DFT results

Task: estimate the HSE06 hybrid DFT result for a (11-20)-oriented surface of ordered Cd0.8Zn0.2Te (R3m, rhombohedral) (top layer Cd4ZnTe5, then Cd4ZnTe5, from the bulk band edges).
Answer: EA 4.10 eV

Q: What does r2SCAN+U give for a (100)-oriented surface of FeIn3Ti2O10 (P21, monoclinic) (top layer O, then O and 2 O, from the bulk band edges)?
A: The EA is 4.09 eV.

Q: What does r2SCAN meta-GGA give for a (110)-oriented surface of stannite silver zinc tin sulfide (top layer half a plane of Ag2S2, then ZnSnS2, from the bulk band edges)?
A: The EA is 5.47 eV.

Q: What does HSE06 hybrid DFT give for a (010)-oriented surface of wurtzite-derived zinc silicon nitride (top layer N, then ZnSi, from the bulk band edges)?
A: The EA is 2.28 eV.